NbS₂ in P3̄m1, #164, +2% biaxial strain parallel to (0001) by PBE+D3(BJ) -> atomic volume 19 Å³ per atom
GeCo in Pm-3m, spins alternating (111) planes by PBE (remark: doubtful) -> average DOS within approximately ±0.4 eV of the Fermi level 1.048 states/eV per atom
WRe₂S₃Se₃, sheet, ε_biax = -2% in plane by PBEsol (remark: doubtful) -> electron affinity (EA) 4.3 eV
Al2PSb in P-4m2 by PBE+D3(BJ) -> lowest ω_opt(Γ) (< 0 if imaginary) 91.94 1/cm
Co₃Pd in C2/m, #12 by EAM (force field) -> lowest ω_opt(Γ) (< 0 if imaginary) 115.8 1/cm
Hf₅Al₂C₃ in R3̄m, #166, -2.4% axial strain in the [112̄0] direction by PBE -> atomic volume 16 Å³ per atom
Sr3CaV2O9 in P-62c by r2SCAN -> max. atomic spin moment m_s 0.000 μ_B
Ge₉Si in R3m, #160, +2% axial strain in the [112̄0] direction by Tersoff (force field) -> atomic volume 23 Å³ per atom
HfZrSi₂ in Pmc2₁, #26, under biaxial strain of +1.6% in the (010) plane, other dimensions fixed by PBE -> mean nearest-neighbour distance 2.625 Å, shortest Hf nearest-neighbour distance 2.748 Å, distance from hafnium to the furthest atom in its first coordination sphere 2.941 Å
Cr₄GaAlC₂ in P6̄m2, #187, +0.5% biaxial strain parallel to (0001) by WC -> average DOS within approximately ±0.2 eV of the Fermi level 0.863 states/eV per atom
Li₂Ni₂BiO₆ in C222₁, #20 by PBE+U -> cell length a 5.365 Å, b-axis lattice constant 9.166 Å, c lattice constant 10.15 Å
AgNO₃ in R3m, #160 by PBEsol+D3(BJ) (remark: doubtful: it includes the strain energy of another functional's geometry) -> formation enthalpy -0.3 eV per atom [measured: AgNO3 (Pbca): formation enthalpy -124 kJ/mol, or -0.257 eV/atom (298 K)]
Ga₃PAs₂ in P6₃mc, #186 by PET-MAD-S 1.6+D3(BJ) (machine-learned potential) -> atomic volume 22 Å³ per atom
MnGeO₄ in Cmmm, #65 by PBE -> formation enthalpy -1.6 eV per atom
Fe2Co2Au3 in I4mm by PBEsol (remark: doubtful: it includes the strain energy of another functional's geometry) -> formation enthalpy 0.2 eV per atom
NaLi2Sc3N3Cl3 in Cm by AM05 -> calculated energy gap 3.5 eV